DFT results

Cu on Sn's site in rutile SnO2 (P42/mnm) (charge -1, 2 unpaired electrons) was studied in GGA-PBEsol, where its d(Cu–O) for the 6 closest O atoms equals 2.03 Å and its stretching force constant between copper and each of its 6 nearest oxygen atoms equals 2.7 eV/Å².